Computed values

When a surface Hf atom (bonded to 6 O, and to Br of the adsorbate; 3.1 Å below the adsorbate-free surface's top heavy atom) beside reacted SiBr4 (split into Br3Si (on O) and Br (on Hf)) on amorphous HfO₂ with a surface OH density of 6.7 nm⁻² (coverage 0.84 per nm²) is calculated with PBEsol ΔSCF on r²SCAN+rVV10 geometries (remark: its lab check passed, but had no case like this; one small patch, and a learned potential made the glass; other products may be lower; less sure for a transition metal in a compound), the hafnium 4f7/2 core-electron binding energy shift (ΔCEBE) from the same level in the substrate is 0.49 eV.